Calculated properties

- Cu (Fm3̄m, no. 225), periodically ordered alloy containing 1 In_Cu per 16 Cu lattice sites, Cu₁₅In (neutral, Im-3m), loaded in tension along [110] with the transverse and shear stresses relaxed: DFT-r2SCAN length of the most stretched Cu–Cu bond at 0% tensile strain 2.507 Å, length of the most stretched Cu–Cu bond at 1% tensile strain 2.539 Å, length of the most stretched Cu–Cu bond at 2.5% tensile strain 2.586 Å, length of the most stretched Cu–Cu bond at 5% tensile strain 2.670 Å, length of the most stretched Cu–Cu bond at 6.2% tensile strain 2.713 Å, length of the most stretched Cu–Cu bond at 7.5% tensile strain 2.759 Å